First-principles data

At the HSE level, rock-salt ZnO (Fm-3m, No. 225) shows a calculated band gap of 2.62 eV. Measurements on ZnO (P63mc) find a band gap of 3.2 eV (300 K).
According to EAM (force field), WCo4Cu (F-43m) has a volume of 12.3 Å³ per atom.
At the PBEsol+SOC level, Rb2MnBr2Cl2 (I4/mmm) (1 + 1 superlattice) (remark: not the ground state) shows a largest spin moment on one atom of 4.418 μB and a largest orbital moment on one atom, in size of 0.009 μB.
According to r2SCAN+rVV10, Nb3Co (Pm-3n, No. 223) has a calculated band gap of 0.00 eV.
According to GAM, CuHg2GaSe2S2 (Fmm2) (1 + 1 superlattice) has a volume of 26.0 Å³ per atom.
At the r2SCAN+rVV10 level, ZrNiGe (Pnma, No. 62) shows a calculated band gap of 0.00 eV.
At the v2-sregTM level, Nb2Fe3Pt3 (Pmmm, No. 47) shows a density of states within about 0.4 eV of the Fermi level of 0.567 states/eV per atom, a spin polarisation near the Fermi level of -52.89 % and a largest spin moment on one atom of 2.411 μB.
At the LDA level, LiBS2 (I-42d) shows an onset of strong absorption (10 per μm) of 4.290 eV, a reflectance at 589 nm of 20.20 %, a refractive index at 589 nm of 2.633, an extinction coefficient at 589 nm of 0.000, a refractive index at 193 nm of 2.936 and an extinction coefficient at 193 nm of 2.215.
According to HSE, Mo2NiPt (Pmm2, No. 25) (3 + 3 superlattice) has a density of states within about 0.4 eV of the Fermi level of 0.527 states/eV per atom.
At the r²SCAN level, Ba2CaMgPb2 (Pmc21) (1 + 1 superlattice) shows a mean electron effective mass of 0.28 electron masses.
At the rev-vdW-DF2 level, a 2D slab of ordered InSe0.5S0.5 (two layers, turned 180°, S over Se) (remark: doubtful) shows an electron affinity of 4.74 eV.
According to mBEEF, Ag2InGaO4 (P2/c, No. 13) (2 + 2 superlattice) has a mean electron effective mass of 0.32 electron masses.
According to GFN1-xTB (tight binding), zinc-blende Si0.5Ge0.5 has a bulk modulus of 76 GPa.
According to HSE06+D3, a 2D slab of SiS2 (two layers, parallel, S over a deeper S) has an electron affinity of 4.74 eV.
At the PET-OMat-S (machine-learned potential) level, HfZrCdC (Amm2, No. 38) (1 + 1 superlattice) shows a volume of 17.5 Å³ per atom.
At the PBEsol+D3 level, Cd4MgHgSe4Te2 (Pmm2, No. 25) (1 + 1 superlattice) shows a hole mass (harmonic mean over directions) of 0.210 m_e.
According to MGGAC, YLuNb2O8 (C2, No. 5) (1 + 1 superlattice) (remark: doubtful) has a mean electron effective mass of 1.68 electron masses.
At the PBEsol+D3 level, ordered Ba0.5Sr0.5At2 (P-3m1, No. 164) (1 + 1 superlattice) shows a hole mass (harmonic mean over directions) of 0.592 m_e.
At the MACE-MPA-0 (machine-learned potential) level, Ni3Cu (C2/m) shows a formation energy of 0.03 eV per atom.
At the BEEF-vdW level, LaYMnRh2 (Pmmm, No. 47) (1 + 1 superlattice) shows a net magnetic moment of 0.77 μB per atom.
According to LDA, a 2D slab of ZnSnO3 (two layers, parallel, O over a deeper O) has a binding energy of the two layers of 0.643 J/m².
According to SevenNet-l3i5 (machine-learned potential), Ca4AgAuO6 (C2/m) (2 + 2 superlattice) has a volume of 14.3 Å³ per atom.
According to SevenNet-l3i5 (machine-learned potential), Ag5Sn (Cmmm) has a bulk modulus of 81 GPa.
At the r²SCAN level, Ti2Fe2Ir2AlGa (P-4m2, No. 115) (1 + 1 superlattice) shows a formation energy of -0.72 eV per atom.